Computed values

Ni(O2)F (C2221) by r2SCAN+U => Ni 3d partial density of states at the Fermi level per eV per Ni atom 0.043, O 2p partial density of states at the Fermi level per eV per O atom 0.20, F 2p partial density of states at the Fermi level per eV per F atom 0.011
ScMn6AlGe5 (P-6m2) by r2SCAN meta-GGA => Sc 3d partial density of states at the Fermi level per eV per Sc atom 0.60, Mn 3d partial density of states at the Fermi level per eV per Mn atom 0.60, Al 3p partial density of states at the Fermi level per eV per Al atom 0.13, Ge 4s partial density of states at the Fermi level per eV per Ge atom 0.019, Ge 4p partial density of states at the Fermi level per eV per Ge atom 0.20
InTeS (Cmcm) by r2SCAN+rVV10 => In 5s partial density of states at the Fermi level per eV per In atom 0.042, In 5p partial density of states at the Fermi level per eV per In atom 0.022, Te 5s partial density of states at the Fermi level per eV per Te atom 0.030, Te 5p partial density of states at the Fermi level per eV per Te atom 0.32, S 3p partial density of states at the Fermi level per eV per S atom 0.048
La9Al3O2 (P-3m1) by r2SCAN meta-GGA => La 5d partial density of states at the Fermi level per eV per La atom 0.79, La 4f partial density of states at the Fermi level per eV per La atom 0.093, Al 3p partial density of states at the Fermi level per eV per Al atom 0.22, O 2p partial density of states at the Fermi level per eV per O atom 0.047
HoIr3B2 (P6/mmm) by r2SCAN meta-GGA => Ho 5d partial density of states at the Fermi level per eV per Ho atom 0.18, Ir 5d partial density of states at the Fermi level per eV per Ir atom 0.34, B 2p partial density of states at the Fermi level per eV per B atom 0.13
ScPd2Zn2 (C2/m) by r2SCAN meta-GGA => Sc 3d partial density of states at the Fermi level per eV per Sc atom 0.65, Pd 4d partial density of states at the Fermi level per eV per Pd atom 0.14, Zn 3d partial density of states at the Fermi level per eV per Zn atom 0.005
omega-tungsten diboride by r2SCAN meta-GGA => W 5d partial density of states at the Fermi level per eV per W atom 0.59, B 2p partial density of states at the Fermi level per eV per B atom 0.065
Y6P5Se (C2/m) by r2SCAN meta-GGA => Y 4d partial density of states at the Fermi level per eV per Y atom 0.26, P 3p partial density of states at the Fermi level per eV per P atom 0.052, Se 4p partial density of states at the Fermi level per eV per Se atom 0.040
Sc2NiRh5B2 (P4/mbm) by r2SCAN meta-GGA => Sc 3d partial density of states at the Fermi level per eV per Sc atom 0.30, Ni 3d partial density of states at the Fermi level per eV per Ni atom 0.96, Rh 4d partial density of states at the Fermi level per eV per Rh atom 0.43, B 2p partial density of states at the Fermi level per eV per B atom 0.21
CaPt2Si (P6222) by r2SCAN meta-GGA => Ca 3d partial density of states at the Fermi level per eV per Ca atom 0.20, Pt 5d partial density of states at the Fermi level per eV per Pt atom 0.28, Si 3p partial density of states at the Fermi level per eV per Si atom 0.36
Sc2Pt3CuSi4 (P-4m2) by r2SCAN meta-GGA => Sc 3d partial density of states at the Fermi level per eV per Sc atom 0.79, Pt 5d partial density of states at the Fermi level per eV per Pt atom 0.23, Cu 3d partial density of states at the Fermi level per eV per Cu atom 0.16, Si 3p partial density of states at the Fermi level per eV per Si atom 0.32
Rh3AuB (R-3m) by r2SCAN meta-GGA => Rh 4d partial density of states at the Fermi level per eV per Rh atom 1.08, Au 5d partial density of states at the Fermi level per eV per Au atom 0.35, B 2p partial density of states at the Fermi level per eV per B atom 0.12